r2SCAN meta-GGA gives ReRhPd2Pt (P-3m1) a mass density of 15.73 g/cc, a decomposition energy ΔEd (compound minus competing phases) of 43 meV atom⁻¹, an E_coh per atom of 5.45 eV atom⁻¹ and an electronic DOS g(EF) of 1.25 per eV per atom.

r2SCAN meta-GGA gives K2SrHgF6 (P21/c) a volume of 18.0 Å^3/atom.

r2SCAN predicts that Ga-doped Ge (10^19.63 cm⁻³) grown at 600 °C (remark: an upper limit) has a log10 of the compensating charge concentration in cm⁻³ of 12.

r2SCAN+rVV10 predicts that the hafnium tantalum selenide HfTaSe4 (#12) has a barrier height for layer gliding of 2.63 meV/Å^2.

r2SCAN meta-GGA gives BaLaPt2 intermetallic (#59) a formation energy per atom of -1.07 eV atom⁻¹.

GGA-PBEsol gives a germanium (111) surface strained by −0.5% with CH3 groups on two thirds of its sites and hydrogen on the rest (remark: counted from the hydrogen-terminated face) an induced surface stress Δσs of 0.0176 N/m.

r2SCAN+rVV10 predicts that the (010) face of barium ytterbium silicide BaYb4Si5 (#63) has a γ_surf of 0.27 J m-2.

GGA-PBE gives KPt intermetallic (#63) a formation energy per atom of -0.04 eV atom⁻¹.

r2SCAN meta-GGA gives Li3Ba3Cu2P2 (R3m) a magnetic moment of 0.06 μB per atom.

r2SCAN meta-GGA predicts that Si: the Si(001) surface with 1 P and 1 H added, structure 7b3979 has an energy relative to the starting structure of -0.66 eV.

r2SCAN+D4 predicts that ThTeF2 (Pmma) has a magnetic moment of 0.00 μB per atom.

LDA (rigid bands) predicts that H|Si3|NC at +1.5% strain with 12×10¹² holes per cm² has a Stark contribution to the band-gap shift of -39 meV, an applied gate voltage of -1.36 V and a gate-stack CET of 1.74 nm.

PBEsol predicts that SiC: 4H-SiC with 1 Al and 3 C added, and 3 Si removed, structure 85856c has an energy relative to the starting structure of -12.55 eV.

PBE predicts that Pt/Ru(0001) (ε = −1%, T = 65 °C, p = 10000 Pa) has a minimum energy change for swapping with a second-layer atom of 0.52 eV, a ΔE‡(O + H) of 0.66 eV and a common logarithm of the cleaning duration in seconds of -3.24.

r2SCAN+rVV10 predicts that the strontium calcium palladium oxide SrCaPdO3 (#44) has a mass density of 5.61 g/cc, a decomposition energy ΔEd (compound minus competing phases) of 39 meV atom⁻¹ and an E_coh per atom of 5.21 eV atom⁻¹.

r2SCAN meta-GGA gives YAlF6 (R-3m) a mass density of 2.12 g/cc, a decomposition energy ΔEd (compound minus competing phases) of 361 meV atom⁻¹ and an E_coh per atom of 5.44 eV atom⁻¹.